Within r2SCAN+rVV10, C2H9N11O8 in C2/c, monoclinic (at p = 1.5 GPa) (remark: doubtful) is found to have an electron effective mass m* of 5.25 m_e.

indium selenochloride in P3m1, trigonal was studied in HSEsol, where its electron effective mass m* equals 0.25 m_e.

UCdO4 in R-3m was studied in PBEsol+D3(BJ), where its electron effective mass m* equals 3.61 m_e.

Within r2SCAN meta-GGA, Mg2ZnHgTe4 in Amm2, orthorhombic is found to have an electron effective mass m* of 0.11 m_e.

Within rVV10, C10H8N2O2S in P-1, triclinic (remark: doubtful) is found to have an electron effective mass m* of 4.19 m_e.

AlInCl6 in C2/c was studied in r2SCAN+D3(BJ), where its electron effective mass m* equals 0.92 m_e.

In2MoWN6 in R3, rhombohedral was studied in DFT (PBEsol) (remark: doubtful), where its electron effective mass m* equals 0.80 m_e.

C2HBr5 in Pnma, orthorhombic (at p = 1.5 GPa) was studied in r2SCAN+D3(BJ), where its electron effective mass m* equals 1.14 m_e.

Within r2SCAN meta-GGA, GdAgOSe in P4/nmm is found to have an electron effective mass m* of 0.23 m_e.

LaZrNO2 in I212121 was studied in r2SCAN meta-GGA, where its electron effective mass m* equals 0.67 m_e.

LiLa2AuO2S2 in P-4m2, tetragonal was studied in HSE06 hybrid DFT, where its electron effective mass m* equals 0.36 m_e.

In3Ga4AlAs8 in Pm was studied in TASK, where its electron effective mass m* equals 0.07 m_e.

Within r2SCAN meta-GGA, aluminum(II) oxide in Imm2, orthorhombic (ε_biax = -2% in the (010) plane) (remark: doubtful) is found to have an electron effective mass m* of 0.66 m_e.

Within EV93, Na2AlH5 in P4/mmm, tetragonal (ε_biax = +1.2% in the (110) plane) is found to have an electron effective mass m* of 0.48 m_e.

calcium silicofluoride in R-3, rhombohedral was studied in DFT (PBEsol), where its electron effective mass m* equals 0.59 m_e.

Within optB88-vdW, chalcopyrite copper gallium ditelluride in I-42d, tetragonal (under uniaxial strain of -1.5% in the [100] direction) is found to have an electron effective mass m* of 0.04 m_e.

chalcopyrite copper aluminum telluride (ε_biax = +1.5% in the (001) plane) was studied in DFT (PBEsol), where its electron effective mass m* equals 0.10 m_e.

Within DFT-LDA, C2H4N4 in P21/c, monoclinic (at p = 1 GPa) is found to have an electron effective mass m* of 1.41 m_e.

Hf3ZrO8 in R-3m, rhombohedral (at p = 5 GPa) was studied in DFT (PBEsol), where its electron effective mass m* equals 0.97 m_e.

Within DFT (PBEsol), MgZn3STe3 in R3m is found to have an electron effective mass m* of 0.14 m_e.

Mn2GeCl6 in C2/m, monoclinic was studied in rVV10 (remark: doubtful), where its electron effective mass m* equals 1.99 m_e.

Within HSE06 hybrid DFT, CaTl2Se2O8 in R-3m, rhombohedral (remark: doubtful: two programs disagree under PBEsol) is found to have an electron effective mass m* of 1.12 m_e.

CS2 in Pnma was studied in DFT-LDA (remark: doubtful), where its electron effective mass m* equals 1.43 m_e.

Within r2SCAN meta-GGA, LuAgMo2O8 in P-3m1, trigonal (at p = 5 GPa) is found to have an electron effective mass m* of 1.87 m_e.

Within LAK, LiNbO3-type lithium metatantalate (+2.25% shear, axes [0001] and [11-20]) is found to have an electron effective mass m* of 0.95 m_e.

orthorhombic barium titanium oxide (+3% shear, axes [010] and [100]) was studied in vdW-DF-C09, where its electron effective mass m* equals 0.66 m_e. As measured, BaTiO3 (P4mm) has an electron mass of 6.5 m_e (n-type).

Within r2SCAN meta-GGA, LaAl4ScO9 in Cm (remark: doubtful) is found to have an electron effective mass m* of 0.95 m_e.

Within DFT (PBEsol), disodium disulfide in Cmce, orthorhombic (+2.25% shear, axes [100] and [010]) (remark: doubtful: it relaxed to a cell whose proportions differ from the given one's by over 8%) is found to have an electron effective mass m* of 0.56 m_e.

CsNaZn2P2 in P4mm was studied in PBEsol+SOC, where its electron effective mass m* equals 0.11 m_e.

Cd4S3Se in Pm was studied in HSE06 hybrid DFT, where its electron effective mass m* equals 0.15 m_e.

SnCd4Te5 in R3m, rhombohedral was studied in TASK, where its electron effective mass m* equals 0.21 m_e.

La2OS2 in P4/nmm was studied in TASK, where its electron effective mass m* equals 0.51 m_e.